First-principles data

formula; space group; functional; modulus of elasticity in shear [GPa]; Young's modulus (Y) [GPa]; Poisson ratio (ν); volumetric mass density [g cm⁻³]; bulk modulus B [GPa]; A^U
Ga₄Pd₆Ba; P6̄m2; r2SCAN; 39.1; 106; 0.35; 9.27; 121; 0.02